Computed values

Crystal	Space group	Case	Theory	Remark	Substitution energy [eV]
B₄Mo₃V₃	C2	Ti on the vanadium site (Ti_V) (6-fold site), 1 of 9 replaced	DFT (LDA)	doubtful: it includes the strain energy of another functional's geometry	-0.41
Al6C3N2	R-3m	B substituting for C (4-fold site), 1 in 12	GAM	doubtful	1.88
In₃Mg₁₂Pt	P4/mmm	Sn on the In site (Sn_In) (site 2 of 2), 1 of 6 replaced	optB86b-vdW	doubtful: it includes the strain energy of another functional's geometry	-0.28
Ag4Zn2Al	Cmmm	Sn substituting for Al, 1 in 4	DFT-HSE06	doubtful	0.25
In₃La₉N₂	P3̄m1	Pb on the In site (Pb_In) (site 2 of 2), 1 of 6 replaced	SevenNet-l3i5 (machine-learned potential)	-	-0.24
AlGa₃Sb₄	C222₁	In on the Al site (In_Al), 1 of 4 replaced	DFT-HSE06	doubtful: it includes the strain energy of another functional's geometry	0.19
V2WMoSi8	P2/m	Bi substituting for Si (next to 1 Mo, 5 Si, 2 V and 2 W), 1 in 16	AM05	doubtful: it includes the strain energy of another functional's geometry	3.80
B2 NiAl	Pm-3m	V substituting for Al, 1 in 16	DFT-PBEsol	-	1.36
D011 Al₃Ni	-	Si on the Ni site (Si_Ni), 1 of 8 replaced	DFT-HSE06	doubtful	2.59
SiC	P3m1	Ir substituting for Si (site 5 of 5), 1 in 20	DFT (LDA)	doubtful: it includes the strain energy of another functional's geometry	4.60
H₆KRhSr	F4̄3m	Pt on the Rh site (Pt_Rh), 1 of 8 replaced	DFT-PBEsol	-	0.48
BaZrO3	Imma	K substituting for Ba, 1 in 8	DFT-PBEsol	-	4.33
BaAl2O4	P6322	As substituting for O (5-fold site), 1 in 24	DFT-r2SCAN	-	7.29
InSb	-	Sc on the In site (Sc_In), 1 of 16 replaced	DFT-PBEsol	-	-0.43
Ga7As3Sb4	Cm	Si substituting for Ga (site 5 of 7), 1 in 21	DFT-PBEsol	doubtful: it includes the strain energy of another functional's geometry	1.00
tavorite FFeLiO₄S	P1̄	Te on the S site (Te_S), 1 of 4 replaced	r2SCAN+rVV10	doubtful: it includes the strain energy of another functional's geometry	2.27